According to r2SCAN, TiPtCuAu (I-4m2) has an Au NQCC (absolute value) of 34.2 MHz and a highest nuclear quadrupole resonance frequency of gold of 17.1 MHz.